DFT results

| compound | system | theory | remark | ΔE_r averaged over coverage from 0 to this value [eV] |
|---|---|---|---|---|
| initially bare Au(111), after adsorbing 4.6 Cl per nm² | reaction Cl(g) → Cl(surface), 0.87 nm² cell | RPBE//r2SCAN+rVV10 | r2SCAN+rVV10 missed its lab check | -1.81 |